Formula & Functional & Remark & r(Ir···C) of the scissile bond in the transition structure [angstrom] & TS imaginary mode frequency with a frozen slab (absolute value) [cm^-1] & net adsorbate charge at the transition state from Bader analysis [e] & Zero-point energy contribution to the forward activation barrier [eV] \\
\hline
reaction IrO(EtCp)* → IrO* + (EtCp)* on Ir(111) & rev-vdW-DF2 & a much lower path may exist; DFT didn't follow the whole path & 2.67 & 16 & -0.49 & -0.05 \\